Simulation summary

r²SCAN gives CoMn4V5 (#123) a NN V–Co separation of 2.52 angstrom and a NN V–Mn separation of 2.56 angstrom.
r²SCAN predicts that Pt2RuLa5 (#12) has a NN La–Ru separation of 2.80 angstrom and a NN La–Pt separation of 2.92 angstrom.